First-principles data

Q: What does r²SCAN+rVV10 give for cleavage on the (0001) plane of C (space group P63/mmc) (graphitic structure, cut between atomic planes 3.33 Å apart)?
A: The longitudinal modulus along the plane normal is 42 GPa.

Q: What does r²SCAN give for cleavage on the (211) plane of ZrC (space group Fm-3m) (a cut that shares one atomic plane's atoms between the two sides, with C outermost on one side and Zr on the other)?
A: The longitudinal modulus along the plane normal is 454 GPa.

Q: What does r²SCAN give for cleavage along the (112̄0) plane of silicon nitride (space group P6₃/m, #176) (isostructural with β-Si₃N₄, separated so that each half keeps part of one atomic layer, exposing nitrogen on each side)?
A: The longitudinal modulus along the plane normal is 440 GPa.

Q: What does r²SCAN give for cleavage on the (100) plane of MgAl2O4 (space group Fd-3m) (spinel structure, a corrugated cut whose sides interlock by 0.22 Å, with O outermost on both sides)?
A: The longitudinal modulus along the plane normal is 288 GPa.